DFT results

With rSCAN, we obtain for IrNiGe in P63/mmc (remark: doubtful: it includes the strain energy of another functional's geometry) a formation enthalpy of -0.15 eV/atom.

With PET-OMat-S (machine-learned potential), we obtain for InAlSb2 in P3m1 a formation enthalpy of -0.11 eV/atom.

With RPBE, we obtain for AgCu5Al2 in No. 38 (remark: doubtful: it includes the strain energy of another functional's geometry) a formation enthalpy of -0.11 eV/atom.

With DFT-PBEsol, we obtain for IrAl3 in No. 194 (remark: doubtful: it includes the strain energy of another functional's geometry) a formation enthalpy of -0.64 eV/atom.

With DFT-r2SCAN, we obtain for Hf3N4 in No. 220 (remark: doubtful: it includes the strain energy of another functional's geometry) a formation enthalpy of -1.66 eV/atom.

With DFT-PBEsol, we obtain for α-MgH2 in No. 136 a formation enthalpy of -0.21 eV/atom. As measured, it has a formation enthalpy of -75.3 kJ/mol (rutile).

Calculations on InGaAlSb3 in P3m1 with RPBE yield a formation enthalpy of -0.16 eV/atom.

With MACE-MPA-0 (machine-learned potential), we obtain for TiNbRu2 in No. 123 a formation enthalpy of -0.46 eV/atom.